{"compound": "scandium aluminate (ScAlO₃)", "space_group": "No. 12", "system": "-2.25% biaxial strain in the (001) plane, other dimensions held", "method": "DFT-PBE", "hole effective mass (harmonic mean over directions) [m₀]": 2.066, "total energy per atom referenced to zero strain [meV atom⁻¹]": 15.43, "mean in-plane stress (negative in compression) [GPa]": -10.56}
{"compound": "C14 Laves phase NbFe₂", "system": "-1.5% biaxial strain in the (0001) plane", "method": "SevenNet-0 (machine-learned potential)", "total energy per atom referenced to zero strain [meV atom⁻¹]": 3.892, "mean in-plane stress (negative in compression) [GPa]": -3.298}